Within r2SCAN, MnPb3S2Te2 (space group R-3m) is found to have a density of 7.396 g/cm³, a mean distance to the nearest neighbour of 2.993 Å, a lattice constant a of 4.266 Å, a lattice constant c of 42.56 Å and a mean distance from the Pb site to its 6 nearest neighbours of 3.137 Å.
BaAuZn2Si (space group I4mm) was studied in r²SCAN+rVV10 (remark: doubtful: it includes the strain energy of another functional's geometry), where its formation energy equals -0.46 eV per atom.
Within SOGGA11, ThBi (space group R-3m) is found to have a lowest optical phonon at the zone centre (negative if imaginary) of 42.39 cm⁻¹.
Within HSE06, alpha-quartz GeO2 (space group P3121) (+1.5% uniaxial strain along [1-100], other dimensions held) is found to have a mean distance to the nearest neighbour of 1.737 Å, a shortest distance from Ge to its first shell of neighbours of 1.736 Å and a longest distance from Ge to its first shell of neighbours of 1.742 Å.
Mg4Cd2STe5 (space group P3m1) was studied in TM, where its theoretical band gap equals 0.00 eV.
Within PET-OMat-S (machine-learned potential), ScBiS3 (space group P-1) (ordered P-1 structure with 75% unlike-atom pairs) is found to have a transverse speed of sound in a polycrystal of 2.052 km/s and an elastic Debye temperature of 231.5 K.
Mn2BiSb3 (space group Fmm2) was studied in MACE-MPA-0 (machine-learned potential) (remark: without LO-TO splitting), where its highest zone-center phonon frequency equals 132 cm⁻¹.
Within PET-OMat-S (machine-learned potential), Ni2AgCu5 (space group C2/m) (remark: without LO-TO splitting) is found to have a highest zone-center phonon frequency of 268 cm⁻¹.
Within SevenNet-l3i5 (machine-learned potential), Ag4SnBi (space group F-43m) is found to have a volume of 21.5 Å³ per atom.
Within GLLB-SC, C2ClNO (space group P-1) (remark: doubtful) is found to have a hole mass (harmonic mean over directions) of 5.816 m_e.
CoAg2Ni6Cu6 (space group Fmm2) (pressure: 4 GPa) was studied in r2SCAN, where its net magnetic moment equals 0.37 μB per atom.
Al3As2Sb (space group Immm) was studied in LDA, where its density of states within about 0.2 eV of the Fermi level equals 0.341 states/eV per atom.
Within PBEsol, K2HgSiSe4 (space group I-42m) is found to have a lowest optical phonon at the zone centre (negative if imaginary) of 36.98 cm⁻¹, a mean electronic relative permittivity of 5.999 and a long-wavelength refractive index (mean over directions) of 2.449.
SrO (space group Pm-3m) was studied in LDA, where its theoretical smallest direct gap equals 2.663 eV. When SrO (NaCl type, Fm-3m) is measured, the smallest direct gap is 5.79 eV (single crystal, 2 K, direct gap at X point).
Sc2CrMnCSi2 (space group Cm) (ordered Cm structure with 33% unlike-atom pairs) was studied in PBEsol, where its theoretical band gap equals 0.00 eV.
Co4NiCu5 (space group Cm) (ε_biax = +2.4% in the (100) plane) was studied in EAM (force field), where its energy relative to the unstrained cell equals 9.109 meV/atom and its mean in-plane stress, positive in tension equals 4.913 GPa.
Mg3TeSe2 (space group Immm) (ε_biax = -2% in the (010) plane) was studied in PBEsol, where its hole mass (harmonic mean over directions) equals 0.416 m_e, its energy relative to the unstrained cell equals 7.915 meV/atom and its mean in-plane stress, positive in tension equals -2.976 GPa.
Zn6SSeTe4 (space group Cm) was studied in LDA, where its theoretical band gap equals 1.00 eV.
Within SevenNet-0 (machine-learned potential), CaCe3Se4 (space group Cmmm) (remark: without LO-TO splitting) is found to have a highest zone-center phonon frequency of 172 cm⁻¹.
Within LDA, Hf4FeCu3 (space group P4/mmm) (remark: doubtful: it includes the strain energy of another functional's geometry) is found to have a formation energy of -0.16 eV per atom.
TiSn3S6Se2 (space group C2) (ε_biax = +0.8% in the (100) plane) was studied in PET-OMat-S (machine-learned potential), where its energy relative to the unstrained cell equals 0.575 meV/atom and its mean in-plane stress, positive in tension equals 0.448 GPa.
Within MS0, RuPd3Ge2Si2 (space group P4mm) is found to have a net magnetic moment of 0.07 μB per atom.
Within PBEsol, Si (space group Pm-3m) (+2.25% biaxial strain in the (001) plane) (remark: doubtful: the k-mesh, or the interpolation on it, may be too coarse) is found to have an energy relative to the unstrained cell of 14.86 meV/atom and a mean in-plane stress, positive in tension of 5.596 GPa.
Within r2SCAN, CoPdSi (space group P4/nmm) is found to have a density of states within about 0.2 eV of the Fermi level of 0.681 states/eV per atom.